[DD-r2SCANH with spin-orbit coupling] Th₂AsON [Cmme]: excess of the least direct gap over the band gap by DD-r2SCANH = 0.00 eV
[DD-r2SCANH] Na₂LiPS₄ [P4̄2m]: excess of the least direct gap over the band gap by DD-r2SCANH = 0.13 eV
[DD-r2SCANH] Li₂BeF₄ [Pmn2₁]: excess of the least direct gap over the band gap by DD-r2SCANH = 0.00 eV
[DD-r2SCANH with spin-orbit coupling] Cs₂NbOF₅ [I4mm]: excess of the least direct gap over the band gap by DD-r2SCANH = 0.01 eV
[DD-r2SCANH with spin-orbit coupling] rhombohedral K₂Sn₂O₃ [R3̄m]: excess of the least direct gap over the band gap by DD-r2SCANH = 0.00 eV
[DD-r2SCANH with spin-orbit coupling] Na₃BiO₃ [I4̄3m]: excess of the least direct gap over the band gap by DD-r2SCANH = 0.06 eV
[DD-r2SCANH with spin-orbit coupling] monoclinic CaGa₂O₄: excess of the least direct gap over the band gap by DD-r2SCANH = 0.00 eV
[DD-r2SCANH with spin-orbit coupling] Tl2Ba2O5 [Pnma]: excess of the least direct gap over the band gap by DD-r2SCANH = 0.00 eV
[DD-r2SCANH with spin-orbit coupling] LuAgMg3S5 [Cm]: excess of the least direct gap over the band gap by DD-r2SCANH = 0.89 eV
[DD-r2SCANH] Mg₂P₂O₇·2H₂O [C2]: excess of the least direct gap over the band gap by DD-r2SCANH = 0.33 eV
[DD-r2SCANH with spin-orbit coupling] calcite-type GaBO₃ [R3̄c]: excess of the least direct gap over the band gap by DD-r2SCANH = 0.00 eV
[DD-r2SCANH with spin-orbit coupling] LuYO₂I₂ [P4mm]: excess of the least direct gap over the band gap by DD-r2SCANH = 0.22 eV
[DD-r2SCANH with spin-orbit coupling] Tl3B3S10 [P-1]: excess of the least direct gap over the band gap by DD-r2SCANH = 0.08 eV
[DD-r2SCANH with spin-orbit coupling] Li₃CuO₃ [P4₂/mnm]: excess of the least direct gap over the band gap by DD-r2SCANH = 0.16 eV
[DD-r2SCANH with spin-orbit coupling] RbAs₄O₆I [P6/mmm]: excess of the least direct gap over the band gap by DD-r2SCANH = 0.58 eV
[DD-r2SCANH with spin-orbit coupling] LuOCl [C2/m]: excess of the least direct gap over the band gap by DD-r2SCANH = 0.03 eV